* CsGdFeO3 [P21/m]: r2SCAN+U 3d-projected electron count per Fe site in the occupied bands 6.2, Fe 3d-band center vs. VBM (occupied states) -4.05 eV, 2p-projected electron count per O site in the occupied bands 5.1, O 2p-band center vs. VBM (occupied states) -3.26 eV
* CaAl2O4 (monocalcium aluminate) [P21/m]: DFT-r2SCAN stiffness matrix element C46 0.3 GPa